Computed values

| Crystal | Symmetry | Case | Method | Remark | Result |
|---|---|---|---|---|---|
| zincblende ZnS | #216 | Ag-for-Zn substitution (Ag_{Zn}), total magnetic moment 2 μB for q = +1 and 1 μB for q = 0 | HISS | from an extrapolated curve; such values missed their lab check | energy released on relaxing charge state +1 from the equilibrium geometry of charge state 0 to its own 0.21 eV; S_HR in charge state +1, from the geometry of charge state 0 10 |
| β-Si3N4 (0001) face with 6.0 F/nm² plus 6.0 NH/nm² | - | recoil ejection of SiF from the surface, kick 50° from the outward normal at a random open azimuth to the group SiF as a whole, which has 3 Si-N bonds to the surface and whose Si lies 1.28 Å below the highest atom, 1.50 nm² cell at 0 K, one trajectory after a recoil of 27.73 eV | r2SCAN molecular dynamics | - | height gain of the SiF after 89.52 fs 3.52 Å |
| clean Ru(0001) | - | intact adsorbed Hf(OiPr)4, coverage 0.63 × 10¹⁴ cm⁻² | r2SCAN on r2SCAN+rVV10 geometries | - | work function of the adsorbate-covered surface 3.70 eV |
| the aqueous conversion of [Au(SO4)(OH)(H2O)2] (square planar, singlet, ligand bound by 1 sulfuryl O) to [Au(SO4)(OH)(H2O)] (square planar, singlet, ligand bound by 2 sulfuryl O) | - | balanced by liquid water; ligand, in any protonation state: sulfate | ωB97M-V/SMD//B3LYP-D4 with no outer waters | not checked against measurements | standard free energy change ΔG° at 25 °C 7.8 kJ/mol |
| extra Ir atom in organosilicate low-k glass (SiCOH) with one methyl group bonded to each Si | - | averaged over the lowest-energy site in each cell | PBEsol on r2SCAN geometries | not checked against measurements; the glass is a bond-switching model; inside a band | (2+/+) defect level above the top of the valence band -0.94 eV |
| rock salt AlN with Sr on 8.33% of the cation sites and Ge on 8.33% of the cation sites | - | stress-free, one quasi-random Al40Sr4Ge4N48 cell | GGA-PBEsol | the same calculation in r2SCAN+rVV10 missed its lab check | energy relative to the wurtzite phase 356.4 meV per formula unit |
| β-Ga2O3 | C2/m | Be on Ga's site, charge +1, spin 1, on the Ga site with 4 O at a mean 1.84 Å, about C1 symmetry, nucleus: Ga with 4 O at 1.83 to 1.87 Å, 5.13 Å from the atom with the most spin | HSE | a lower, rearranged state exists; the isotropic part lacks core polarization | Fermi contact term for ⁶⁹Ga -12.6 MHz; anisotropic part (A∥ − a_iso)/2 of the ⁶⁹Ga hyperfine interaction 0.32 MHz |
| indium gallium oxide (amorphous, 1 In per 5 Ga) | - | In atom (bonded to 6 O; 3.66 Å from the defect) at interstitial H (charge -1; as a hydroxyl; nearest metals Ga at 2.4 Å, In at 2.6 Å, Ga at 2.7 Å, Ga at 2.9 Å and Ga at 2.9 Å) | r²SCAN | such values missed their lab check, which had only other elements; a learned potential made the glass; metals trap two of the electrons, and in HSE06 such forms are almost never as stable as charge +1; the sign means little, as η is near 1 | nuclear quadrupole interaction constant C_Q(¹¹⁵In) 230 MHz; asymmetry parameter of the nuclear quadrupole interaction 0.99 |